Calculations on a free-standing (001) film of 6 cation layers cut from polar orthorhombic (Pca21) HfO2 (polar axis c, at -3% biaxial strain, bare, faces named by its polarization as cut) with r²SCAN+rVV10 (remark: not checked against measurements; the film left that phase as it relaxed, and what it became depends on the search; the k-mesh can miss a band edge) yield an IP of the P+ surface of 7.77 eV, an ionization energy of the negative polar surface of 7.78 eV, an electron affinity (EA) on the face with positive polarisation charge of 3.41 eV, an electron affinity (negative polarization face) of 3.43 eV and a calculated energy band gap (counting any surface states) of 4.4 eV.